When the reaction [C2H3O2]* + MoOF4 → F* + [C2H3O2]MoOF3 at a full inhibitor layer of acetic acid (bound by AcOH + OH* → C2H3O2* + H2O; 3.4 per nm²) on a-SiO₂ slab with 4.1 surface OH per nm² (lateral cell area: 1.45 nm²) is calculated with ωB97M-V//r²SCAN+rVV10 (remark: not checked against measurements; from a constrained structure, not a true saddle; one patch of a glass that a learned potential made; the slab has a lower form), the transition-state energy (relative to the separated reactants) is -0.42 eV and the activation barrier (from the adsorbed state) is 0.68 eV. When the reaction Mo(PhEt)2 → C16H19Mo* + H* (by C-H scission; Mo(PhEt)2 = bis(ethylbenzene)molybdenum) at a full inhibitor layer of trimethoxy(propyl)silane (bound by Si(nPr)(OMe)3 → SiC5H13O2* + CH2O* + ½ H2; 2.0 per nm²) on pristine W(110) (lateral cell area: 1.48 nm²) is calculated with optB88-vdW//r²SCAN+rVV10 (remark: not checked against measurements; the inhibitors move aside, over an unknown barrier), the transition-state energy (relative to the separated reactants) is 1.35 eV, the activation barrier (from the adsorbed state) is 2.43 eV, the shift of the transition-state energy by the inhibitor (inhibited less uninhibited surface, each at its best site) is 4.24 eV and the reaction energy (from the separated reactants to the adsorbed products) is 0.72 eV. We ran optB88-vdW//r²SCAN+rVV10 on the reaction [C6H13S]* + Ru(EtCp)2 → EtCp* + [C6H13S]Ru(EtCp) (Ru(EtCp)2 = bis(ethylcyclopentadienyl)ruthenium) at a full inhibitor layer of hexanethiol (bound by HexSH → C6H13S* + ½ H2; 6.1 per nm²) on bare Cu(111) (1.48 nm² cell) (remark: not checked against measurements; a structure isn't fully relaxed; an inhibitor lifts off the surface, over an unknown barrier; from a constrained structure, not a true saddle; its electronic state is in doubt) and found that its transition-state energy (relative to the separated reactants) is 6.00 eV and its activation barrier (from the adsorbed state) is 6.58 eV. We ran rev-vdW-DF2//r²SCAN+rVV10 on the reaction MoO2Br2 → MoO2Br* + Br* at a full inhibitor layer of bis(dimethylamino)dimethylsilane (bound by SiMe2(NMe2)2 + H* → SiC4H12N* + C2H7N; 1.8 per nm²), less one molecule per cell, on a-Al₂O₃ slab with 7.2 surface OH per nm² (lateral cell area: 1.11 nm²) (remark: not checked against measurements; one patch of a glass that a learned potential made; the slab has a lower form) and found that its transition-state energy (relative to the separated reactants) is 0.14 eV, its activation barrier (from the adsorbed state) is 1.37 eV, its shift of the transition-state energy by the inhibitor (inhibited less uninhibited surface, each at its best site) is 0.29 eV and its reaction energy (from the separated reactants to the adsorbed products) is -0.69 eV. We ran ωB97M-V//r²SCAN+rVV10 on the reaction Ru(tmm)(CO)3 → Ru(tmm)(CO)2* + CO (Ru(tmm)(CO)3 = tricarbonyl(trimethylenemethane)ruthenium) at a full inhibitor layer of trichloro(propyl)silane (bound by Si(nPr)Cl3 + H* → SiC3H7Cl2* + HCl; 2.6 per nm²) on a-Si₃N₄ surface bearing 4.3 NH₂ groups and 4.3 NH groups per nm² (lateral cell area: 1.16 nm²) (remark: not checked against measurements; a higher saddle may lie on the way; from a constrained structure, not a true saddle; its edge-sharing tetrahedra may be unusually reactive; one patch of a glass that a learned potential made; the slab has a lower form) and found that its transition-state energy (relative to the separated reactants) is 1.53 eV, its activation barrier (from the adsorbed state) is 2.22 eV and its shift of the transition-state energy by the inhibitor (inhibited less uninhibited surface, each at its best site) is 0.68 eV. When the reaction Si-N + H2O → Si-OH + H-N of one molecule with one Si-N bond in amorphous SiBCN with 8% H (modelled as Si28B24N54C8H10) (at one 1.71 Å bond picked as typical, with the attacked Si bonded to 3 N and 1 C, and the leaving N to 1 H and 2 Si at angles of 114° and 128° to the bond) is calculated with r²SCAN on r²SCAN+rVV10 geometries (remark: barely checked against measurements; the glass is a bond-switching model; this glass's gap and easiest reactions may be those of defects; probably about 0.2 eV too low, to judge by coupled cluster on molecules; the attacked bond doesn't fully break), the transition-state energy (relative to the free gas and the empty glass) is 1.75 eV and the activation barrier (from the molecule's lowest state beside the bond) is 2.23 eV. We ran ωB97M-V//r²SCAN+rVV10 on the reaction O-H* + HfCl4 → O-HfCl3* + HCl at a full inhibitor layer of butylphosphonic acid (bound by BuPO3H2 + OH* → PC4H10O3* + H2O; 3.3 per nm²) on amorphous HfO2 with 6.7 OH per nm² (1.19 nm² cell) (remark: not checked against measurements; one patch of a glass that a learned potential made; the top may be a constrained point on the way into the layer) and found that its transition-state energy (relative to the separated reactants) is -0.59 eV, its activation barrier (from the adsorbed state) is 0.98 eV and its shift of the transition-state energy by the inhibitor (inhibited less uninhibited surface, each at its best site) is 1.01 eV. When the reaction Mo(PhEt)2 → Mo(PhEt)* + PhEt* (Mo(PhEt)2 = bis(ethylbenzene)molybdenum) at a full inhibitor layer of acetylacetone (enol) (bound by Hacac → C5H7O2* + ½ H2; 3.3 per nm²), less one molecule per cell, on pristine Mo(110) (lateral cell area: 1.54 nm²) is calculated with r²SCAN+rVV10 (remark: not checked against measurements; from a constrained structure, not a true saddle; the top may be a constrained point on the way into the layer), the transition-state energy (relative to the separated reactants) is 2.42 eV and the shift of the transition-state energy by the inhibitor (inhibited less uninhibited surface, each at its best site) is 5.68 eV. We ran optB88-vdW//r²SCAN+rVV10 on the reaction Mo(cht)(CO)3 → C10H7MoO3* + H* (by C-H scission, on the surface's metal atoms; Mo(cht)(CO)3 = tricarbonyl(cycloheptatriene)molybdenum) at a full inhibitor layer of butanethiol (bound by BuSH → C4H9S* + ½ H2; 5.6 per nm²), less one molecule per cell, on pristine TiN(100) (lateral cell area: 1.78 nm²) (remark: not checked against measurements; from a constrained structure, not a true saddle; the inhibitors move aside, over an unknown barrier; the reference layer relaxed to a lower form) and found that its transition-state energy (relative to the separated reactants) is 2.75 eV, its activation barrier (from the adsorbed state) is 3.48 eV and its shift of the transition-state energy by the inhibitor (inhibited less uninhibited surface, each at its best site) is 3.20 eV. When the reaction B-O + H2O → B-OH + H-O of one molecule with one B-O bond in borosilicate glass with four B to 15 Si (modelled as Si30B8O72) (at one 1.37 Å bond picked as typical, with the attacked B bonded to 3 O, and the leaving O to 1 B and 1 Si at an angle of 130° to the bond) is calculated with r²SCAN on r²SCAN+rVV10 geometries (remark: barely checked against measurements; the glass is a bond-switching model; probably about 0.2 eV too low, to judge by coupled cluster on molecules), the transition-state energy (relative to the free gas and the empty glass) is 0.97 eV. When the reaction Y-O + H2O → Y-OH + H-O of one molecule with one Y-O bond in a-Y₂Si₂O₇ (at one 2.26 Å bond picked for a low product, with the attacked Y bonded to 8 O, and the leaving O to 1 Si and 2 Y at angles of 98° and 141° to the bond) is calculated with PBE0-D3(BJ) on r²SCAN+rVV10 geometries (remark: barely checked against measurements; a learned potential made the glass; other bonds change too; probably about 0.2 eV too low, to judge by coupled cluster on molecules; the search is unsure in glasses with a metal; the attacked bond doesn't fully break; a higher saddle may lie on the way), the transition-state energy (relative to the free gas and the empty glass) is -0.77 eV and the activation barrier (from the molecule's lowest state beside the bond) is 0.86 eV. We ran rev-vdW-DF2//r²SCAN+rVV10 on the reaction [C2H3O2]H* + Hf(NMe2)4 → [C2H3O2]Hf(NMe2)3* + HNMe2 (Hf(NMe2)4 = tetrakis(dimethylamido)hafnium) at a full inhibitor layer of acetic acid (bound by AcOH + OH* → C2H3O2* + H2O; 3.9 per nm²), less one molecule per cell, on amorphous Ta2O5 with 4.7 OH per nm² (1.27 nm² cell) (remark: not checked against measurements; one patch of a glass that a learned potential made; the slab has a lower form) and found that its transition-state energy (relative to the separated reactants) is -1.03 eV, its activation barrier (from the adsorbed state) is 0.20 eV, its reaction energy (from the separated reactants to the adsorbed products) is -2.56 eV and its reaction energy (from the separated reactants to the separated products) is -1.92 eV. When the reaction HfCl4 → HfCl3* + Cl* at a full inhibitor layer of (dimethylamino)trimethylsilane (bound by SiMe3(NMe2) → SiC5H14N* + ½ H2; 1.9 per nm²) on pristine Ru(0001) (lateral cell area: 1.57 nm²) is calculated with r²SCAN+rVV10 (remark: not checked against measurements; the inhibitors move aside, over an unknown barrier; the top may be a constrained point on the way into the layer), the transition-state energy (relative to the separated reactants) is 0.06 eV and the shift of the transition-state energy by the inhibitor (inhibited less uninhibited surface, each at its best site) is 2.88 eV. We ran r²SCAN+rVV10 on the reaction Hf(NMe2)4 → C8H23HfN4* + H* (by C-H scission; Hf(NMe2)4 = tetrakis(dimethylamido)hafnium) at a full inhibitor layer of aniline (bound by aniline → C6H6N* + ½ H2; 2.0 per nm²) on pristine Co(0001) (lateral cell area: 1.47 nm²) (remark: not checked against measurements; an unconfirmed saddle; the inhibitors move aside, over an unknown barrier) and found that its transition-state energy (relative to the separated reactants) is -0.31 eV and its activation barrier (from the adsorbed state) is 0.56 eV. We ran rev-vdW-DF2 on r²SCAN+rVV10 geometries on the reaction Si-O + H2O → Si-OH + H-O of one molecule with one Si-O bond in amorphous Zn2SiO4 (at one 1.6 Å bond picked for a low transition state, with the attacked Si bonded to 4 O, and the leaving O to 1 Si and 1 Zn at an angle of 109° to the bond) (remark: barely checked against measurements; a learned potential made the glass; other bonds change too; probably about 0.2 eV too low, to judge by coupled cluster on molecules; the search is unsure in glasses with a metal; the highest of 2 saddles) and found that its transition-state energy (relative to the free gas and the empty glass) is -0.02 eV. We ran PBE0-D3(BJ) on r²SCAN+rVV10 geometries on the reaction P-O + NH3 → P-NH2 + H-O of one molecule with one P-O bond in phosphosilicate glass (PSG) with P:Si = 1:8 (Si₃₂P₄O₇₄ model) (site-averaged over 3 representative bonds) (remark: barely checked against measurements; the glass is a bond-switching model; probably about 0.2 eV too low, to judge by coupled cluster on molecules; at some sites a higher saddle may lie on the way; at some sites the H passes by way of another atom) and found that its transition-state energy (relative to the free gas and the empty glass) is 1.53 eV.